crystal, symmetry, method, result
trigonal WSnPbO6, P-31c, DFT-r2SCAN, basal-plane hole effective mass 0.83 m₀; hole effective mass along c 0.54 m₀
Mg10PtBi4, I4/m, r2SCAN+rVV10, basal-plane hole effective mass 0.35 m₀; hole effective mass along c 0.30 m₀
orthorhombic TiCdGdSbO7, Imma, DFT-r2SCAN, "b-axis hole mass m_h,b 1.8 m₀; effective mass of holes in the a direction 4.6 m₀; hole effective mass along c 7.3 m₀"
monoclinic Lu2NCl3, C2/m, r2SCAN+rVV10, "b-axis hole mass m_h,b 0.88 m₀"
EuTaO4, P2/c, DFT-r2SCAN, "hole effective mass m_h* at 14° from the (100) normal 4.3 m₀; hole effective mass at 14 degrees from the crystallographic c direction 16 m₀; b-axis hole mass m_h,b 36 m₀"
triclinic C12H20N6O2, P-1, r2SCAN+rVV10, effective mass of holes at 2° to the a-axis 4.9 m₀; effective hole mass 16° away from the [01−1] direction 26 m₀
antiperovskite Sr3GeO, Pnma, r2SCAN+rVV10, "hole effective mass along c 0.25 m₀; effective mass of holes in the a direction 0.27 m₀; b-axis hole mass m_h,b 0.28 m₀"
orthorhombic ZnMgBaO3, Cmcm, DFT-r2SCAN, hole effective mass along c 0.56 m₀; effective mass of holes in the a direction 2.9 m₀
triclinic VMgP2O7, P-1, r2SCAN+U, effective hole mass 22° away from the [11−1] direction 21 m₀; effective hole mass 23° away from the [1−1−1] direction 27 m₀
hexagonal TaRbSi3O9, P-6c2, DFT-r2SCAN, basal-plane hole effective mass 7.9 m₀; hole effective mass along c 1.1 m₀
C13H12AgN3S2, P-1, r2SCAN+rVV10, hole effective mass at 4° from the b axis 2.4 m₀; hole effective mass m_h* at 12° from the (100) normal 20 m₀
KNiScF6, Imma, r2SCAN+U, effective mass of holes in the a direction 1.9 m₀